{"compound": "Ta5Ru3", "space_group": "Cmmm", "method": "PET-OMat-S (machine-learned potential)", "bulk modulus [GPa]": 232}
{"compound": "intermetallic SrScAu₂Ga₂", "space_group": "P3̄m1", "system": "lattice fixed to that of SrYAu₂Ga₂", "method": "PBEsol", "lowest optical phonon at the zone centre (negative if imaginary) [cm⁻¹]": 56.64}
{"compound": "CsGeSbI₆", "space_group": "P312", "system": "at a pressure of 4 GPa", "method": "PBEsol", "volume [Å³/atom]": 38}
{"compound": "Cu3Au-type TaIr₃", "method": "HISS", "lowest optical phonon at the zone centre (negative if imaginary) [cm⁻¹]": 133.6}
{"compound": "Mg₄BiSbN₆", "space_group": "Cm", "method": "B3LYP", "calculated smallest direct gap [eV]": 2.441}
{"compound": "ordered Ta₀.₅Nb₀.₅B₂", "space_group": "Pmma", "system": "SL with (m, n) = (2, 2)", "method": "r2SCAN+rVV10", "formation energy [eV/atom]": -0.7}
{"compound": "SnAgSb", "space_group": "P4/nmm", "method": "PBEsol", "density of states within about 0.2 eV of the Fermi level [states/eV per atom]": 0.341, "elastic constant C11 [GPa]": 75.94, "elastic constant C12 [GPa]": 46.11, "elastic constant C13 [GPa]": 46.43, "elastic constant C33 [GPa]": 79.83, "elastic constant C44 [GPa]": -2.47}
{"compound": "CsAuMgTe2", "space_group": "Cmme", "system": "+3% biaxial strain in the (010) plane, other dimensions held", "method": "rSCAN", "calculated smallest direct gap [eV]": 2.875}
{"compound": "Al₂Si₂O₇", "space_group": "C2/m", "method": "MACE-MPA-0 (machine-learned potential)", "formation energy [eV/atom]": -3.0, "experiment": "Al2Si2O7 (metakaolinite): formation enthalpy -792.7 kcal/mol, or -3.125 eV/atom (298 K)"}
{"compound": "ordered AlAs₀.₄Sb₀.₆", "space_group": "I4̄m2", "system": "under biaxial strain of +1% in the (001) plane", "method": "r2SCAN", "calculated band gap [eV]": 1.1}
{"compound": "Sn3S4Te2", "space_group": "P-3m1", "method": "LDA (VWN)", "density of states within about 0.2 eV of the Fermi level [states/eV per atom]": 0.388}
{"compound": "IrPtNiSi3", "space_group": "R3m", "method": "PBEsol", "formation energy [eV/atom]": -0.4}
{"compound": "ordered Mg₀.₅Cd₀.₂₅Zn₀.₂₅O", "space_group": "P4mm", "system": "under biaxial strain of -1.5% in the (001) plane", "method": "PBEsol", "volume [Å³/atom]": 11}
{"compound": "ordered ZnSn₀.₅Si₀.₅As₂", "space_group": "I4̄2m", "method": "r2SCAN", "lowest optical phonon at the zone centre (negative if imaginary) [cm⁻¹]": 71.50}
{"compound": "CaSb2O6", "space_group": "C2/m", "system": "on the lattice of CaV2O6", "method": "HSE06", "calculated band gap [eV]": 3.5, "experiment": "unstrained CaSb2O6 (layered structure, P-31m): band gap 3.6 eV"}
{"compound": "intermetallic KMg₄Bi₃", "space_group": "P4/mmm", "method": "AM05", "volume [Å³/atom]": 32}
{"compound": "V2Ga", "space_group": "I4/mmm", "method": "PBEsol", "bulk modulus [GPa]": 173}
{"compound": "magnesium tin mercury sulfide MgSnHg₂S₄", "space_group": "I4̄2m", "method": "WC", "remark": "doubtful: it includes the strain energy of another functional's geometry", "formation energy [eV/atom]": -0.5}
{"compound": "ordered In₀.₅Ga₀.₅Se", "space_group": "Cm", "method": "HSE06+D3(BJ)", "calculated band gap [eV]": 1.5}
{"compound": "tantalum titanium carbide TaTi₂C₃", "space_group": "P4/nmm", "method": "PET-OMat-S (machine-learned potential)", "volume [Å³/atom]": 11}
{"compound": "SnTl₂Se₂O₈", "space_group": "R3̄m", "method": "TM", "hole mass (harmonic mean over directions) [m_e]": 2.771}
{"compound": "intermetallic Sc₂Au₂CuAg", "space_group": "I4/mmm", "method": "r2SCAN", "density [g/cm³]": 10.34, "mean distance to the nearest neighbour [Å]": 2.834, "lattice constant a [Å]": 4.930, "lattice constant c [Å]": 17.32, "mean distance from Ag to its 10 nearest neighbours [Å]": 2.856, "mean distance from Cu to its 10 nearest neighbours [Å]": 2.850}
{"compound": "ZnSiN₂", "space_group": "R3m", "system": "at a pressure of 10 GPa", "method": "DSH", "calculated smallest direct gap [eV]": 2.591}
{"compound": "Ag₂HgSnSTe₃", "space_group": "Cm", "method": "PET-OMAD-S (machine-learned potential)", "formation energy [eV/atom]": -0.1}